[DFT (PBEsol)] hydroxylated α-cristobalite SiO2(101) (single silanols, 4.9 OH/nm²), band of the bend of OH bonded to Si (mixed with the Si-O stretch of OH bonded to Si; motion of the slab's own bonds; one mode per cell) at the reacting site after the step Hf-O-H* + SiMe3(NMe2) → Hf-O-SiMe3* + HNMe2 (earlier: HfCl4 binds at O-H and loses Cl as HCl, then H2O replaces the grafted group's Cl with OH, releasing HCl (three times)), cell area 1.6 nm² (remark: not checked against measurements; another conformer than in r2SCAN+rVV10; a dipole slope is far from the other methods'; the product may have lower forms; rough, from few k-points): in-plane IR intensity per cell (x + y) = 60 km/mol
[DFT (PBEsol)] β-Si3N4(10-10) with NH2 and NH coverages of 4.5 and 4.5 nm⁻², band of the N-H stretch of hydrogen-bonded NH2 bonded to Hf and Si (one mode per cell) at the reacting site after the step N-H* + Hf(NMe2)4 → N-Hf(NMe2)3* + HNMe2, cell area 1.3 nm² (remark: not checked against measurements; the product may have lower forms; rough, from few k-points): in-plane IR intensity per cell (x + y) = 1300 km/mol
[DFT (PBEsol)] bare Si(001) slab with the (2×1) reconstruction, band of the Si-B stretch of BH2 bonded to Si and Sn (one mode per cell) at the reacting site after the step BH3(g) → BH2* + H* (at the two atoms of one dimer (bare Si and bare Sn)), cell area 2.4 nm² (remark: not checked against measurements; the product may have lower forms; rough, from few k-points): in-plane IR intensity per cell (x + y) = 32 km/mol